Simulation summary

| Crystal | Space group | Functional | Result |
|---|---|---|---|
| orthorhombic Lu2ReB6 | #55 | r²SCAN | 2p orbital population per B atom (occupied states) 2.5; band center ε_2p − E_F of occupied B states -4.21 eV |
| NiPd2AuAl4 | R-3m | r²SCAN | 3p orbital population per Al atom (occupied states) 2.3; band center ε_3p − E_F of occupied Al states -4.58 eV |